Crystal  Space group  Case  Functional  Calculated band gap [eV]  lab value
(1 1 0) Ti2Ag3 surface  P4/nmm, #129  7.1 Å slab  r²SCAN  0.00  -
(1 1 0) GdPtSi surface  I41md, #109  7.2 Å slab  HISS  0.00  -
CoGe2  I4/mcm, #140  -  HSE  0.00  CoGe2 (phase not stated): band gap 0 eV (metallic, no gap)
(1 0 0) Nb3WMo6 surface  P21/m, #11  15.0 Å slab  HSE03  0.00  -
(1 1 0) RuFeRhGa surface  F-43m, #216  4.2 Å slab  GGA-PBEsol  0.00  -
MnAu2Zn  -  (110) film, about 9 Å thick, with Pd for the outermost Au  GGA-PBEsol  0.00  -
(11-20) VWAl surface  P3m1, #156  10.8 Å slab  GGA-PBEsol  0.00  -
NbCo2Cu  Fm-3m  (110) surface, 10.2 Å film  HSE  0.00  -